HSEsol+SOC gives InRu₄Lu₅ in P4/mmm (using the Sc₅Ru₄In cell parameters) a DOS near E_F (about ±0.2 eV) of 0.393 states/eV per atom. PET-MAD-S 1.6 (machine-learned potential) predicts that PbBa₂Te₃ in P3̄m1 (+2% (0001) biaxial strain) has a cell volume per atom of 41.3 Å3/atom. PET-MAD-S 1.6 (machine-learned potential) gives Sn₂AuPdLa in P4/nmm ([110] axis strained uniaxially by +0.75%) a cell volume per atom of 23.4 Å3/atom. DFT-PBEsol gives Fe₄MnV₅ in P4/mmm (remark: doubtful) a spin polarization P close to the Fermi level of 56.84 %. r2SCAN+D3(BJ)-ATM gives C8H8OS2 in P-1 (+1.5% biaxial strain in the (001) plane) a direction-averaged hole mass m_h (harmonic mean) of 4.481 mₑ, an E(ε) − E(0) of 0.270 meV atom⁻¹ and an average in-plane normal stress (+ tensile, − compressive) of 0.330 GPa. DFT-r2SCAN gives Mg₇Se₆Te in R3m an average electron effective mass of 0.22 mₑ. DFT-r2SCAN gives Zr₃Pb₄O₁₀ in I4/mmm a direction-averaged hole mass m_h (harmonic mean) of 0.634 mₑ and a median of the energy distribution of optical transitions of 6.212 eV. SevenNet-0 (machine-learned potential) gives NiCr₃Si₄ in R3 (remark: without LO-TO splitting) a maximum zone-center phonon frequency (no LO-TO splitting) of 367 1/cm. r2SCAN-L predicts that Zn₂HgS₂Te in P3m1 (remark: doubtful: it includes the strain energy of another functional's geometry) has a formation energy per atom of -0.51 eV atom⁻¹. vdW-DF3-opt2 gives Al2PAs in P4/mmm a formation energy per atom of -0.33 eV atom⁻¹. DFT-PBEsol predicts that Zn2MoO4 in C2/c (-1.2% uniaxial strain along [010]) (remark: doubtful) has an average electron effective mass of 0.43 mₑ. DFT-PBEsol predicts that Cd₃SeTe₂ in C222 has a calculated electronic band gap of 0.00 eV. HISS gives InAlPt₂Ta₂ in P4̄m2 a cell volume per atom of 18.9 Å3/atom. DFT-r2SCAN predicts that Rb3RhClF5 in Cm has a calculated electronic band gap of 2.46 eV. DFT-r2SCAN gives AgCa₂ in Pnma a theoretical density of 3.128 g cm⁻³, an average distance from each atom to its closest neighbor of 3.013 Å, an a of 6.205 Å, a length of lattice vector b of 4.398 Å, a c lattice constant of 14.63 Å and a minimum pair distance r_min around Ag sites of 2.824 Å. DFT-HSE06 predicts that Lu2C in R-3m has a cell volume per atom of 21.0 Å3/atom. r2SCAN-L predicts that Ti3Cr2C2N3 in R3m has a DOS near E_F (about ±0.2 eV) of 0.403 states/eV per atom, a spin polarization P close to the Fermi level of 24.38 % and a largest local spin magnetic moment μ_spin of 2.502 μ_B. PET-OMat-S (machine-learned potential) predicts that Ag₂Co₃Rh in Amm2 has a cell volume per atom of 13.8 Å3/atom. DFT-r2SCAN gives RuMo₂Nb₃ in Cmmm (-0.75% (001) biaxial strain) an a of 4.485 Å, a length of lattice vector b of 13.49 Å, a c lattice constant of 6.433 Å, a theoretical density of 9.758 g cm⁻³, an average distance from each atom to its closest neighbor of 2.754 Å and a shortest Ru–neighbor distance in the first coordination shell of 2.754 Å. DFT-r2SCAN gives WPS₅ in C2/c a DOS near E_F (about ±0.4 eV) of 0.333 states/eV per atom. r2SCAN+rVV10 gives In₂Pd in I4/mcm (remark: doubtful: it includes the strain energy of another functional's geometry) a formation energy per atom of -0.44 eV atom⁻¹. DFT-PBEsol predicts that Ta₇Ti in P4/mmm has a cell volume per atom of 17.5 Å3/atom. DFT-HSE06 predicts that Hf3Ge2 in P4/mbm (+4.5% shear strain between [001] and [110]) has a DOS near E_F (about ±0.2 eV) of 0.483 states/eV per atom, an E(ε) − E(0) of 13.47 meV atom⁻¹ and a shear component of the stress tensor of 5.077 GPa. DFT (LDA) predicts that C₁₇H₁₅PO₄ in P1 (remark: doubtful) has an average electron effective mass of 3.49 mₑ. PET-OMat-S (machine-learned potential) predicts that PdAgSn6 in P-1 (remark: without LO-TO splitting) has a maximum zone-center phonon frequency (no LO-TO splitting) of 166 1/cm. DFT-r2SCAN predicts that phi-In₂Ag in I4/mcm ([110] axis strained uniaxially by +0.5%) has a theoretical density of 8.323 g cm⁻³, an average distance from each atom to its closest neighbor of 2.930 Å, a shortest In–neighbor distance in the first coordination shell of 2.955 Å and a first-shell In bond distance (max.) of 3.685 Å. DFT-r2SCAN gives Ni₄VHfSi₄ in Cmmm (using the HfZrNi₄Si₄ cell parameters) a magnetic moment per atom of 0.19 μB/atom. DFT-PBEsol gives NbTaSbO₇F in Amm2 a formation energy per atom of -2.42 eV atom⁻¹. DFT-PBEsol predicts that CuPdLa₂Sb₂O₂ in P4̄m2 has a formation energy per atom of -1.80 eV atom⁻¹. PET-MAD-S 1.6 (machine-learned potential) predicts that Cu₂SrGeSb₂ in P3̄m1 (using the SrCu₂SnSb₂ cell parameters) has a B_0 of 39 GPa. DFT (LDA) predicts that CdPd₅Sb in P4/mmm (using the Pd₅InSb cell parameters) has a DOS near E_F (about ±0.2 eV) of 0.368 states/eV per atom. DFT-PBEsol gives SnAu₂Pd₂ in P3m1 a DOS near E_F (about ±0.2 eV) of 0.393 states/eV per atom.